Calculated properties

NiCp2 adsorbed on bare C54-TiSi2(001) (coverage 0.64 per nm², intact) was studied in r²SCAN+rVV10 (remark: not checked against measurements; partly dissociated, with a bond stretched by over 18%; the thin slab distorts; the surface is metastable, as it has a lower form; a bond of the surface opens), where its adsorption energy (negative if bound) equals -3.37 eV.
BF3 on Mo(110) was studied in RPBE//rev-vdW-DF2 (remark: the same calculation in rev-vdW-DF2 missed its lab check), where its adsorption energy E_ads (negative = bound) equals 0.05 eV and its ΔE_form with HF, BH3 and H2 gases as the energy reference equals -3.74 eV.
Al(NMe2)3 adsorbed on α-cristobalite SiO2(101) with 4.9 single silanols per nm² (coverage 0.61 per nm², intact) was studied in rev-vdW-DF2//r²SCAN+rVV10 (remark: the same calculation in r2SCAN+rVV10 missed its lab check; counts from the monomer, though the vapour can be largely dimers; at best metastable, as a reacted form is lower in r2SCAN+rVV10), where its adsorption energy (negative if bound) equals -1.43 eV.
Within RPA@PBEsol//r²SCAN+rVV10, Cl* on clean TiN(100) (adsorbate loading of 0.86 per nm²) (remark: not checked against measurements) is found to have an adsorption energy (negative if bound) of -3.57 eV.
Within RPA@PBEsol//r²SCAN+rVV10, Al(CH3)3 on Si(111) with every top-layer Si atom capped by one H (undissociated, 0.87 molecules/nm²) (remark: not checked against measurements; counts from the monomer, though the vapour can be largely dimers) is found to have an adsorption energy (negative if bound) of -0.30 eV.
Within RPBE-D3//r²SCAN+rVV10, NbCl5 adsorbed on clean Ge(100)-(2×2), primitive cell, buckled dimers (undissociated, 0.78 molecules/nm²) (remark: the same calculation in r2SCAN+rVV10 missed its lab check; partly dissociated, with a bond stretched by over 18%) is found to have an adsorption energy (negative if bound) of -1.54 eV.
Within RPBE//rev-vdW-DF2, SiCl4 adsorbate on the silicon-terminated (112) face of tetragonal-phase WSi2 (remark: the same calculation in rev-vdW-DF2 missed its lab check) is found to have an adsorption energy E_ads (negative = bound) of 0.23 eV and a ΔE_form with HCl, SiH4 and H2 gases as the energy reference of -2.52 eV.
HN(CH3)2* on Ni/Si-terminated NiSi(111) was studied in optB88-vdW//rev-vdW-DF2 (remark: the same calculation in rev-vdW-DF2 missed its lab check), where its adsorption energy E_ads (negative = bound) equals -1.55 eV and its ΔE_form with CH4, NH3 and H2 gases as the energy reference equals 0.33 eV.